{"formula": "IrRhZnSi", "sg": "F-43m", "xc": "DFT (PBEsol)", "DOS within ~0.2 eV of EF [states/eV per atom]": 0.465, "average Fermi velocity [10⁵ m/s]": 3.972, "polycrystalline shear modulus in the Voigt-Reuss-Hill approximation [GPa]": 59.36, "VRH Young's modulus [GPa]": 165.1, "elastic stiffness c11 [GPa]": 303.1, "elastic stiffness c12 [GPa]": 225.7}
{"formula": "2H-VS2", "xc": "r2SCAN+D3(BJ)", "DOS within ~0.2 eV of EF [states/eV per atom]": 0.165, "spin polarization around the Fermi energy [%]": -54.96, "largest atomic spin magnetic moment [μB]": 0.951}
{"formula": "Zr3O", "sg": "P6322, hexagonal", "xc": "hybrid DFT (HSE06)", "DOS within ~0.2 eV of EF [states/eV per atom]": 0.490}
{"formula": "LaAg2Al2", "sg": "I4/mmm, tetragonal", "xc": "OFR2", "DOS within ~0.2 eV of EF [states/eV per atom]": 0.612}
{"formula": "In4Co", "sg": "I4/mmm", "xc": "DFT (PBEsol)", "DOS within ~0.2 eV of EF [states/eV per atom]": 0.618}
{"formula": "SnZr3CGe3", "sg": "P3m1, trigonal", "xc": "WC", "DOS within ~0.2 eV of EF [states/eV per atom]": 0.528}
{"formula": "Y2CoRu3P4", "sg": "C222, orthorhombic", "case": "biaxially strained by +2% in the (001) plane", "xc": "DFT (r2SCAN)", "DOS within ~0.2 eV of EF [states/eV per atom]": 0.502, "strain energy [meV per atom]": 12.62, "average in-plane stress (σxx + σyy)/2 (tensile > 0) [GPa]": 6.301}
{"formula": "YAu2Si2", "sg": "I4/mmm", "xc": "LDA (VWN)", "DOS within ~0.2 eV of EF [states/eV per atom]": 0.242}
{"formula": "PdSnTe4", "sg": "C2/m", "xc": "DFT (LDA)", "DOS within ~0.2 eV of EF [states/eV per atom]": 0.353}
{"formula": "K3ZnF6", "sg": "P-1", "case": "-1.5% biaxial strain in the (001) plane", "xc": "hybrid DFT (HSE06)", "remark": "doubtful: a missing or small moment may come from starting with too little spin, or none", "DOS within ~0.2 eV of EF [states/eV per atom]": 0.546}
{"formula": "Nb5Mo3", "sg": "P4/mmm, tetragonal", "case": "under 4.5 GPa", "xc": "r2SCAN+SOC", "DOS within ~0.2 eV of EF [states/eV per atom]": 0.724}
{"formula": "Rh3PdGa2", "sg": "P-3m1", "xc": "DFT (r2SCAN)", "DOS within ~0.2 eV of EF [states/eV per atom]": 0.638}